## hexagonal ScHfZr3C4Sb (P6_3mc)
DFT (r2SCAN) results
bulk modulus: 168 GPa